[HSE06 + transition-state theory with a kT/h prefactor] vacant O site near the interface of SiO2 on both polar faces of GaN, 5.5 Å into the amorphous SiO2 from interface 2, the N face, (000-1), of GaN against SiO2, total charge 0, reaction: Si-Si + H2 → Si-H + H-Si (remark: one path at one site in one model; may include a change elsewhere in the stack; not checked against measurements): log10(k_forward [s⁻¹]), ZPE included, at 125 °C = -11.8, log10(k_forward [s⁻¹]), ZPE included, at 400 °C = -1.5, log10 of the ZPE-corrected reverse rate constant in s⁻¹ at 125 °C = -27.2, log10 of the ZPE-corrected reverse rate constant in s⁻¹ at 400 °C = -10.6
[r2SCAN+rVV10 + transition-state theory with a kT/h prefactor] regular Si-O bond near the SiO2/Si(001) interface, 0.7 Å into the amorphous SiO2 from interface 1, total charge 0, reaction: among the atoms of Si-O + HCl, a step that breaks Cl-H and forms Si-Cl and O-H (remark: one path at one site in one model; a more direct path may be much lower; not checked against measurements): log10(k_forward [s⁻¹]), ZPE included, at 125 °C = -8.5, log10(k_forward [s⁻¹]), ZPE included, at 400 °C = 0.5, log10 of the ZPE-corrected reverse rate constant in s⁻¹ at 125 °C = 10.9, log10 of the ZPE-corrected reverse rate constant in s⁻¹ at 400 °C = 12.0
[RPBE + transition-state theory with a kT/h prefactor] an O vacancy near the interface of SiO2 on the polar faces of 4H-SiC (model 3), 0.6 Å into the amorphous SiO2 from interface 2, the C face, (000-1), of 4H-SiC against SiO2, total charge 0, reaction: Si-C + H2O → Si-OH + H-C (remark: one path at one site in one model; the bonds that change differ from those named; may include a change elsewhere in the stack; not checked against measurements): log10(k_forward [s⁻¹]), ZPE included, at 125 °C = -24.8, log10(k_forward [s⁻¹]), ZPE included, at 400 °C = -9.2, log10 of the ZPE-corrected reverse rate constant in s⁻¹ at 125 °C = -26.5, log10 of the ZPE-corrected reverse rate constant in s⁻¹ at 400 °C = -10.2
[HISS + transition-state theory with a kT/h prefactor] an O vacancy near the interface of SiO2 on the polar faces of Al0.25Ga0.75N, 1.0 Å into the amorphous SiO2 from interface 1, the metal face, (0001), of Al0.25Ga0.75N against SiO2, total charge +2, reaction: H in the O vacancy + H on a nearby anion → the vacancy + H2 (remark: one path at one site in one model; the H2 is bound to the site; not checked against measurements): log10(k_forward [s⁻¹]), ZPE included, at 125 °C = 1.7, log10(k_forward [s⁻¹]), ZPE included, at 400 °C = 6.5
[r2SCAN+rVV10 + transition-state theory with a kT/h prefactor] O vacancy near the interface of amorphous SiO2 on one-layer MoS2, 8.0 Å into the amorphous SiO2 from interface 1, total charge 0, reaction: Si-Si + H2 → Si-H + H-Si (remark: one path at one site in one model; may include a change elsewhere in the stack; not checked against measurements): log10(k_forward [s⁻¹]), ZPE included, at 125 °C = -14.1, log10(k_forward [s⁻¹]), ZPE included, at 400 °C = -2.8, log10 of the ZPE-corrected reverse rate constant in s⁻¹ at 125 °C = -24.2, log10 of the ZPE-corrected reverse rate constant in s⁻¹ at 400 °C = -8.8
[r2SCAN+rVV10 + transition-state theory with a kT/h prefactor] Si dangling bond back-bonded to two Si and one O near the Al2O3/Si(001) interface, 0.6 Å into the Si from interface 2, the lower (001) face of Si against Al2O3, total charge 0, reaction: Si-H + H′2 → Si-H′ + HH′ (remark: one path at one site in one model; the same calculation in HSE06 missed its lab check): log10(k_forward [s⁻¹]), ZPE included, at 125 °C = -11.2, log10(k_forward [s⁻¹]), ZPE included, at 400 °C = -1.1, log10 of the ZPE-corrected reverse rate constant in s⁻¹ at 125 °C = -11.1, log10 of the ZPE-corrected reverse rate constant in s⁻¹ at 400 °C = -1.1
[r2SCAN+rVV10 + transition-state theory with a kT/h prefactor] SiO2/Si0.5Ge0.5(001) strained to Si, Si dangling bond (backed by two Si and one Ge, a model of the Pb1 centre) near the interface, 1.0 Å into the Si0.5Ge0.5 from interface 1, total charge 0, reaction: Si• + HF → Si-F + H (remark: one path at one site in one model; a route with other bond changes is lower; the released atom ends up bonded, not free; not checked against measurements): log10(k_forward [s⁻¹]), ZPE included, at 125 °C = -6.4, log10(k_forward [s⁻¹]), ZPE included, at 400 °C = 1.7, log10 of the ZPE-corrected reverse rate constant in s⁻¹ at 125 °C = -5.0, log10 of the ZPE-corrected reverse rate constant in s⁻¹ at 400 °C = 2.6
[r2SCAN+rVV10 + transition-state theory with a kT/h prefactor] an O vacancy near the interface of HfO2/SiO2 on Si(110), 0.4 Å into the amorphous SiO2 from interface 3, the second interface of SiO2 with HfO2, total charge 0, reaction: Si-Si + H2 → Si-H + H-Si (remark: one path at one site in one model; the reactants have a lower arrangement; not checked against measurements): log10(k_forward [s⁻¹]), ZPE included, at 125 °C = -14.0, log10(k_forward [s⁻¹]), ZPE included, at 400 °C = -2.8
[r2SCAN+rVV10 + transition-state theory with a kT/h prefactor] Si dangling bond back-bonded to three N atoms near the Si3N4/GaN(1-100) interface, 4.5 Å into the amorphous Si3N4 from interface 1, total charge 0, reaction: Si• + H2 → Si-H + H (remark: one path at one site in one model; the released atom ends up bonded, not free; not checked against measurements): log10(k_forward [s⁻¹]), ZPE included, at 125 °C = 9.4, log10(k_forward [s⁻¹]), ZPE included, at 400 °C = 11.1
[HISS + transition-state theory with a kT/h prefactor] regular Si-O bond near the interface of orthorhombic Hf0.5Zr0.5O2(100) on amorphous SiO2, 0.6 Å into the amorphous SiO2 from interface 1, total charge 0, reaction: Si-O + HCl → Si-Cl + H-O (remark: one path at one site in one model; not checked against measurements): log10(k_forward [s⁻¹]), ZPE included, at 125 °C = -27.7, log10(k_forward [s⁻¹]), ZPE included, at 400 °C = -10.9, log10 of the ZPE-corrected reverse rate constant in s⁻¹ at 125 °C = -14.5, log10 of the ZPE-corrected reverse rate constant in s⁻¹ at 400 °C = -3.1
[HISS + transition-state theory with a kT/h prefactor] O-vacancy defect near the Hf0.5Zr0.5O2(100) (orthorhombic)/Al2O3 (amorphous) interface, 0.0 Å into the amorphous Al2O3 from interface 1, total charge +2, reaction: H in the O vacancy + H on a nearby anion → the vacancy + H2 (remark: one path at one site in one model; not checked against measurements): log10(k_forward [s⁻¹]), ZPE included, at 125 °C = -1.2, log10(k_forward [s⁻¹]), ZPE included, at 400 °C = 4.8
[RPBE + transition-state theory with a kT/h prefactor] Ga dangling bond back-bonded to three As atoms near the Al2O3/In0.5Ga0.5As(110) interface, 1.2 Å into the In0.5Ga0.5As from interface 1, the upper (110) face of In0.5Ga0.5As against Al2O3, total charge 0, reaction: Ga-H + H2O → Ga-OH + H2 (remark: one path at one site in one model; not checked against measurements): log10(k_forward [s⁻¹]), ZPE included, at 125 °C = 4.2, log10(k_forward [s⁻¹]), ZPE included, at 400 °C = 8.0
[HSE06 + transition-state theory with a kT/h prefactor] O-vacancy defect near the interface of an amorphous La2O3 film on amorphous HfO2, 1.3 Å into the amorphous HfO2 from interface 1, total charge +1, reaction: H in the O vacancy → the vacancy + H on a nearby anion (remark: one path at one site in one model; not checked against measurements): log10(k_forward [s⁻¹]), ZPE included, at 125 °C = -18.8, log10(k_forward [s⁻¹]), ZPE included, at 400 °C = -5.6
[RPBE + transition-state theory with a kT/h prefactor] regular Si-N bond near the Si3N4/Si(001) interface, 0.5 Å into the Si from interface 1, total charge 0, reaction: among the atoms of Si-N + HF, a step that breaks F-H and forms Si-F and N-H (remark: one path at one site in one model; a more direct path may be much lower; not checked against measurements): log10(k_forward [s⁻¹]), ZPE included, at 125 °C = 6.4, log10(k_forward [s⁻¹]), ZPE included, at 400 °C = 9.3, log10 of the ZPE-corrected reverse rate constant in s⁻¹ at 125 °C = 6.7, log10 of the ZPE-corrected reverse rate constant in s⁻¹ at 400 °C = 9.5
[RPBE + transition-state theory with a kT/h prefactor] As DB (neighbors: 2 Ga, 1 Al) near the Al2O3/GaAs(001) interface (As-terminated GaAs), 1.0 Å into the GaAs from interface 2, the lower As-terminated (001) face of GaAs against Al2O3, total charge 0, reaction: As-H + H′2 → As-H′ + HH′ (remark: one path at one site in one model; not checked against measurements): log10(k_forward [s⁻¹]), ZPE included, at 125 °C = -5.4, log10(k_forward [s⁻¹]), ZPE included, at 400 °C = 2.3, log10 of the ZPE-corrected reverse rate constant in s⁻¹ at 125 °C = -7.4, log10 of the ZPE-corrected reverse rate constant in s⁻¹ at 400 °C = 1.1
[HSE06 + transition-state theory with a kT/h prefactor] a regular Si-O bond near the interface of orthorhombic HfO2(100) on amorphous SiO2, 0.6 Å into the amorphous SiO2 from interface 1, total charge 0, reaction: among the atoms of Si-O + H2O, a step that breaks Hf-O, Hf-O and O-H and forms Hf-O and O-H (remark: one path at one site in one model; a more direct path may be much lower; not checked against measurements): log10(k_forward [s⁻¹]), ZPE included, at 125 °C = -10.2, log10(k_forward [s⁻¹]), ZPE included, at 400 °C = -0.6, log10 of the ZPE-corrected reverse rate constant in s⁻¹ at 125 °C = 8.6, log10 of the ZPE-corrected reverse rate constant in s⁻¹ at 400 °C = 10.6
[r2SCAN + transition-state theory with a kT/h prefactor] O vacancy near the Al2O3/In-terminated InP(001) interface, 0.1 Å into the amorphous Al2O3 from interface 1, the upper cation-terminated (001) face of InP against Al2O3, total charge 0, reaction: the O vacancy + H2 → 2 H on its cations (remark: one path at one site in one model; not checked against measurements): log10(k_forward [s⁻¹]), ZPE included, at 125 °C = 2.8, log10(k_forward [s⁻¹]), ZPE included, at 400 °C = 7.1
[r2SCAN + transition-state theory with a kT/h prefactor] SiO2/Si0.75Ge0.25(001) strained to Si, Si dangling bond (backed by two Si and one Ge, a model of the Pb1 centre) near the interface, 1.0 Å into the Si0.75Ge0.25 from interface 1, total charge 0, reaction: Si• + NH3 → Si-NH2 + H (remark: one path at one site in one model; the bonds that change differ from those named; the released atom ends up bonded, not free; not checked against measurements): log10(k_forward [s⁻¹]), ZPE included, at 125 °C = -6.0, log10(k_forward [s⁻¹]), ZPE included, at 400 °C = 2.0
[r2SCAN + transition-state theory with a kT/h prefactor] a Ge dangling bond (backed by two Ge and one Si) near the interface of SiO2 on relaxed Si0.25Ge0.75(001), 0.5 Å into the Si0.25Ge0.75 from interface 2, total charge 0, reaction: Ge-H → H in one of that atom's back bonds (remark: one path at one site in one model; the same calculation in HSE06 missed its lab check): log10(k_forward [s⁻¹]), ZPE included, at 125 °C = -3.8, log10(k_forward [s⁻¹]), ZPE included, at 400 °C = 3.2
[r2SCAN+rVV10 + transition-state theory with a kT/h prefactor] dangling bond of Ge3≡Ge• type near the Ge(001)/SiO2 interface, 1.1 Å into the Ge from interface 2, total charge 0, reaction: Ge• + HF → Ge-F + H (remark: one path at one site in one model; a route with other bond changes is lower; not checked against measurements): log10(k_forward [s⁻¹]), ZPE included, at 125 °C = -10.9, log10(k_forward [s⁻¹]), ZPE included, at 400 °C = -1.0, log10 of the ZPE-corrected reverse rate constant in s⁻¹ at 125 °C = 8.5, log10 of the ZPE-corrected reverse rate constant in s⁻¹ at 400 °C = 10.6
[HSE06 + transition-state theory with a kT/h prefactor] an O vacancy near the interface of amorphous ZrO2 on amorphous Al2O3, 5.2 Å into the amorphous Al2O3 from interface 1, total charge 0, reaction: the O vacancy + H2 → 2 H on its cations (remark: one path at one site in one model; not checked against measurements): log10(k_forward [s⁻¹]), ZPE included, at 125 °C = 6.8, log10(k_forward [s⁻¹]), ZPE included, at 400 °C = 9.5, log10 of the ZPE-corrected reverse rate constant in s⁻¹ at 125 °C = -12.8, log10 of the ZPE-corrected reverse rate constant in s⁻¹ at 400 °C = -2.1
[HSE06 + transition-state theory with a kT/h prefactor] Si₂Ge≡Si• centre near the HfO2/SiO2/Si0.75Ge0.25(001) interface, Si0.75Ge0.25 pseudomorphically strained to Si, 0.4 Å into the Si0.75Ge0.25 from interface 1, the upper (001) face of Si0.75Ge0.25 against SiO2, total charge 0, reaction: Si-H + H2O → Si-OH + H2 (remark: one path at one site in one model; the molecule starts bonded to another atom; not checked against measurements): log10(k_forward [s⁻¹]), ZPE included, at 125 °C = -23.4, log10(k_forward [s⁻¹]), ZPE included, at 400 °C = -8.3